Computed values

hexagonal tantalum monophosphide (TaP) in P-6m2, no. 187, (11-20) face, 6.6 Å thick layer by PBEsol -> E_surf 2.80 J m-2
wurtzite zinc monoxide in P63mc, no. 186, neutral V_Zn center, 36-atom cell, Zn-rich growth conditions by PET-OMat-S+D3(BJ) (machine-learned potential) -> formation energy 5.47 eV
trigonal Se6Sn2Ta in P-3m1, no. 164, Sc_Sn center, 1/8 substitution by PBE+D3(BJ) -> substitutional energy -2.55 eV
orthorhombic NbReS8W2 in Pmm2, no. 25, neutral O_i center, pure-element reservoirs, 24-atom supercell by LDA (remark: doubtful: it includes the strain energy of another functional's geometry) -> formation energy 0.14 eV
monoclinic HfSSe in Cm, no. 8, 2D form, 1L by PBE+D3(BJ) -> valence band maximum below the vacuum level 5.75 eV
tetragonal CoFe4Pt5(110) in P4/mmm, no. 123, 7.6 Å thick layer by PBEsol -> net magnetic moment μ 1.58 μB/atom
InPb4Te5 in I4/mmm, (100) surface, 6.8 Å film by r2SCAN+SOC (remark: doubtful) -> DOS near EF (about ±0.2 eV) 0.307 states/eV per atom
orthorhombic AsIn3Sb2 in Imm2, no. 44, S_Sb center (site 1 of 2), -0.75% (100) biaxial strain ({110} of the parent cubic lattice), 25% S-doped by PBEsol -> lattice parameter a 4.486 Å, lattice parameter b 4.468 Å, c lattice constant 18.93 Å, avg. dopant–NN distance (4 neighbors) 2.664 Å, change in cell volume per atom -1.710 %
cobalt disilicide (CoSi2), (111) slab, roughly 12 angstroms thick by PW91 -> work function 4.96 eV
Pt4GeSi in C2/m, neutral Pt-on-Ge antisite, 24-atom cell, from the pure elements by PBE (remark: doubtful: it includes the strain energy of another functional's geometry) -> formation energy 2.38 eV
PtSeS in P21/c by MACE-MPA-0 (machine-learned potential) (remark: doubtful: it relaxed to a cell whose proportions differ from the given one's by over 8%) -> ΔHf -0.27 eV atom⁻¹
rhombohedral Ge3N7SeSi3 in R3, no. 146, distant dopant pair by RPBE (remark: doubtful: it includes the strain energy of another functional's geometry) -> pair interaction energy (negative = attractive) 0.101 eV